DFT results

Crystal  Space group  Functional  Result
LaPdGeSi2  I4mm  r2SCAN meta-GGA  R at λ = 450 nm 54 %; R at λ = 550 nm 55 %; R at λ = 633 nm 58 %; R at λ = 650 nm 57 %
Rb2NpS3  C2/m  r2SCAN+rVV10  average volume per atom 29.5 Å³/atom
La3AgAl3Ge2  P-62m  r2SCAN meta-GGA  unscreened Drude plasma energy 2.59 eV; minimum Drude plasma frequency over polarization directions 2.00 eV; energy of the lowest-lying plasmon 13.41 eV; solar energy absorption of an opaque layer 42 %; daylight transmittance of a 10 nm film 18 %; energy width ΔE of the hyperbolic window 0.00 eV
Cd1 P3  Pmmn  r2SCAN meta-GGA  average Bader volume per Cd atom 21.1 Å³; average Bader volume per P atom 21.3 Å³
Cl2 I4 Pt1 Rb2  C2/m  r2SCAN+rVV10  electric field gradient (EFG) V_zz at rubidium nuclei -1.32 ×10²¹ V/m²; asymmetry parameter of the electric field gradient at Rb 0.51; Rb quadrupolar coupling constant C_Q (absolute value) 4.28 MHz; highest NQR transition frequency for Rb 2.23 MHz; electric field gradient (EFG) V_zz at iodine nuclei 81.1 ×10²¹ V/m²; asymmetry parameter of the electric field gradient at I 0.03
Ga1 In1 Y2  P4/mmm  r2SCAN meta-GGA  compression modulus 65 GPa
Br8 Mg3 V1  R-3m  r2SCAN+U+rVV10 shifted to the HSE06 gap  RI (long-wavelength limit) 1.84; ε_∞ 3.39; optical constant n at 589 nm 1.87; Δn(λ → ∞) 0.033; birefringence (λ = 589 nm) 0.037; Abbe number (ν_d) 40
LiAu6In  P-6m2  r2SCAN meta-GGA  Au-5d N(E_F) per eV per Au atom 0.082; In-5s N(E_F) per eV per In atom 0.10; In-5p N(E_F) per eV per In atom 0.35
Cl5 H1 Np1  C2/c  r2SCAN+rVV10  number of electrons in occupied 6d states per Np atom 2.1; number of electrons in occupied 5f states per Np atom 3.9; neptunium 5f band centre (filled states only, valence band top at zero) -0.84 eV; number of electrons in occupied 1s states per H atom 0.5; hydrogen 1s band centre (filled states only, valence band top at zero) -6.17 eV; number of electrons in occupied 3p states per Cl atom 5.2
Co2PaReO8  Cmmm  r2SCAN+U  electron DOS mass m_de 4.0 m_0; effective density of states in the conduction band at 300 K 2e+20 cm⁻³; CB1–CB2 separation within the CBM spin channel 0.37 eV; hole effective mass m_p* 3.4 m_0; m_h* (DOS) 8.6 m_0; N_v at 300 K 6.3e+20 cm⁻³
Ag2 Cr1 S6 V2  C2/m  r2SCAN meta-GGA  compression modulus 60 GPa
Mg(H2PO4)2·2H2O  P2_1/c  r2SCAN+rVV10  band gap pressure coefficient 98.6 meV/GPa; computed change in band gap per unit volumetric strain -4.70 eV; computed hydrostatic deformation potential of the lowest direct gap (dE/d ln V) -4.81 eV; inverse volume compressibility 47.7 GPa